Within r²SCAN, BaCaHfO6Zr (I-4, #82) ((100) biaxial strain, ε = +1%) is found to have a volume per atom of 14 Å³ per atom. Within GGA-PBEsol, Mo2NbTi (Imm2, #44) ((001) biaxial strain, ε = +0.8%) is found to have a volume per atom of 16 Å³ per atom.